DFT results

* Au, under uniaxial strain of +3% in the [110] direction: PBEsol average DOS within approximately ±0.2 eV of the Fermi level 0.285 states/eV per atom, Fermi-surface average of v_F 13.35 10⁵ m/s, orientationally averaged unscreened plasma frequency 8.920 eV, direction-averaged ρλ 8.381 10⁻¹⁶ Ω m², uniaxial stress (+ tensile, − compressive) 2.214 GPa; vs experimental value: unstrained Au (Fm-3m): plasma energy = 8.6 eV (Drude model)
* AlAuSr2 [Amm2]: LDA+SOC average DOS within approximately ±0.2 eV of the Fermi level 0.784 states/eV per atom, Fermi-surface average of v_F 3.391 10⁵ m/s